GGA-PBEsol gives the (001) Co₆Ru surface (No. 12) (film thickness 11.0 Å) a vacuum work function of 4.3 eV.

GGA-PBE gives the (11-20) InTiZrN surface (No. 187) (film thickness 8.0 Å) a vacuum work function of 3.4 eV.

AM05 predicts that the (001) surface of bcc Fe (Im-3m) (9.8 Å film) has a vacuum work function of 3.6 eV. In experiments on it, the work function is 4.4 eV ((001) face, approximate value).

optB88-vdW predicts that the (110) Ru₂NbTi surface (No. 225) (film thickness 4.4 Å) has a vacuum work function of 4.1 eV.

LDA predicts that the (010) surface of TiNiGe (Pnma) (3.8 Å film) has a vacuum work function of 4.7 eV.

LDA predicts that a nanosheet of Hf₂Te₃S₃ (No. 6) (3-layer stack) (remark: doubtful) has a vacuum work function of 4.8 eV.

r²SCAN gives the (100) CoFe₄ surface (No. 12) (film thickness 10.4 Å) (remark: doubtful) a vacuum work function of 4.6 eV.

GGA-PBE gives the (001) orthorhombic PtSi surface (film thickness 11.9 Å) a vacuum work function of 4.6 eV. In experiments on PtSi (Pnma), the work function is 5.4 eV (300 K).